| Crystal | Space group | Case | Method | ΔE_sub [eV] |
|---|---|---|---|---|
| Ir2Ni3Cu3Al8 | P4mm, no. 99 | Zn_Cu center (next to 8 Al, 1 Cu and 5 Ir), substitution level 1/6 | PET-MAD-S 1.6 (machine-learned potential) | 0.63 |
| V2HfTa2C5 | R3m, no. 160 | N_C center (next to 3 Hf and 3 Ta), substitution level 1/20 | r²SCAN+SOC | -1.27 |
| Sr2Ca6Ir | Fm-3m, no. 225 | Zr_Ca center, substitution level 1/24 | DFT-r2SCAN | 1.11 |
| CdInAlSe4 | I-4, no. 82 | Cl_Se center, substitution level 1/20 | DFT-PBEsol | 0.23 |